First-principles data

r2SCAN+SOC predicts that a (010)-oriented Y2CuAl3 surface [#8] (6.6 Å film) has a vacuum work function of 3.91 eV.
GAM gives SrSnF6 [P312] a cell volume per atom of 17.9 A^3/atom.
SG4 gives a (100)-oriented film of Ba2Cu2O3 (about 13 Å thick (on the ordered crystal's own axes), with Ca for the outermost Ba) an ionisation energy of 3.89 eV.
HSE06+D3 gives a 2D form of HfZrSe3Te [#12] (3 layers) a cleavage energy Ecl of 0.26 J/m².